Task: estimate the LC-ωPBE-D3(BJ)/SMD//B3LYP-D4 result for the rupture of the Si–O linkage of SiF<sub>3</sub>-OH by H<sub>3</sub>PO<sub>4</sub> acting together with H<sub>3</sub>O⁺ in water (3 extra explicit H2O, [preassociated etchant] = 1 M, associative mechanism) (remark: this method missed its lab check).
Answer: Gibbs energy of the product complex relative to the separated reactants (25 °C) 37.0 kJ/mol

Task: estimate the LC-ωPBE-D3(BJ)/SMD//B3LYP-D4 result for the scission of the germanium–oxygen bond in Ge(OH)<sub>3</sub>-OSiH<sub>3</sub> (a molecular model for the oxide of SiGe) by H<sub>3</sub>PO<sub>4</sub> in water (associative pathway, 4 additional explicit waters, etchant concentration 1 mol/L) (remark: this method missed its lab check).
Answer: Gibbs energy of the product complex relative to the separated reactants (25 °C) 19.4 kJ/mol

Q: What does ωB97M-V/C-PCM//B3LYP-D4 give for the aqueous cleavage of the Al-O bond of Al(OH)2(H2O)-OSi(OH)3 (a cluster model of a silicate of Al) by two HF (3 additional explicit water molecules, 1 M preassociated etchant, incoming ligand binds to the metal first) (remark: this method missed its lab check; includes the metal's uptake of water; the metal may hold too few waters; forms with a further bridge, which can be much lower, were left out)?
A: The Gibbs energy of the product complex relative to the separated reactants (25 °C) is -90.1 kJ/mol.

Task: estimate the r2SCAN-D4/SMD//B3LYP-D4 result for the aqueous cleavage of the Si-N bond of SiCl(OH)2-NHSiH3 (a cluster model of nitride with leftover Cl) by H2PO4⁻ (3 further explicit waters, etchant at 1 mol/L, associative path) (remark: this method missed its lab check).
Answer: Gibbs energy of the product complex relative to the separated reactants (25 °C) -32.0 kJ/mol

Q: What does LC-ωPBE-D3(BJ)/SMD//B3LYP-D4 give for Si–Si scission by HF(aq) in Si(OH)<sub>3</sub>-Si(OH)<sub>3</sub> (Si cluster model) (associative pathway, 3 additional explicit waters, etchant concentration 1 mol/L) (remark: this method missed its lab check)?
A: The Gibbs energy of the product complex relative to the separated reactants (25 °C) is -117.7 kJ/mol.

Q: What does ωB97M-V/C-PCM//B3LYP-D4 give for the aqueous cleavage of the Si-N bond of Si(OH)3-NHSi(OH)3 (a cluster model of silicon nitride) by HO2⁻ (keeping its O-O bond) (3 further explicit waters, etchant at 1 mol/L, associative path) (remark: this method missed its lab check)?
A: The Gibbs energy of the product complex relative to the separated reactants (25 °C) is -52.5 kJ/mol.

Task: estimate the PBE0-D3(BJ)/SMD//B3LYP-D4 result for the aqueous cleavage of the Si-N bond of SiCl(OH)2-NHSiH3 (a cluster model of nitride with leftover Cl) by H2F3⁻ (associative pathway, 3 additional explicit waters, etchant concentration 1 mol/L) (remark: this method missed its lab check).
Answer: Gibbs energy of the product complex relative to the separated reactants (25 °C) -38.5 kJ/mol

Task: estimate the PBE0-D3(BJ)/SMD//B3LYP-D4 result for the Al–O bond-breaking reaction between the Al silicate model cluster [Al(OH)<sub>3</sub>-OSi(OH)<sub>3</sub>]⁻ and OH⁻ in aqueous medium (3 extra explicit H2O, [etchant] = 1 M, hydrolysis pathway) (remark: this method missed its lab check; continuum solvation is poor at so high a charge; includes the metal's uptake of water; the metal may hold too few waters; forms with a further bridge, which can be much lower, were left out).
Answer: Gibbs energy of the product complex relative to the separated reactants (25 °C) 8.8 kJ/mol

Q: What does LC-ωPBE-D3(BJ)/SMD//B3LYP-D4 give for the aqueous cleavage of the Si-O bond of Si-OH at a corner of the cage Si4O6, whose other corners bear H (a cluster model of SiO2) by HF2⁻ (associative pathway, 3 additional explicit waters, etchant concentration 1 mol/L) (remark: this method missed its lab check)?
A: The Gibbs energy of the product complex relative to the separated reactants (25 °C) is -0.8 kJ/mol.

Q: What does r2SCAN-D4/SMD//B3LYP-D4 give for acid attack by aqueous H<sub>3</sub>O⁺ on the silicon nitride model cluster Si(NH<sub>2</sub>)<sub>3</sub>-NH<sub>2</sub> with hydrolysis of its Si–N bond (associative pathway, 2 additional explicit waters, etchant concentration 1 mol/L) (remark: this method missed its lab check)?
A: The Gibbs energy of the product complex relative to the separated reactants (25 °C) is -159.6 kJ/mol.